First-principles data

An O atom (bonded to 1 In, 1 Ga and 1 Zn; 2.68 Å from the defect) at an O vacancy holding two H (charge 0; as two H on metals; the missing O was bonded to 2 Ga and 2 Zn; nearest metals Ga at 1.8 Å, Zn at 2.1 Å, Ga at 2.7 Å, Zn at 2.7 Å and Zn at 3.6 Å) in reduced-density amorphous InGaZnO$_{4}$ (ρ = 5.24 g cm⁻³) was studied in r2SCAN (remark: not checked against measurements; a learned potential made the glass; includes a lasting rearrangement of the glass; with the core hole its sign may differ), where its initial-state chemical shift of the O 1s binding energy from its mean in the defect-free film equals 0.21 eV and its initial-state O 1s core-level binding energy shift relative to the same atom in the defect-free structure equals 0.13 eV.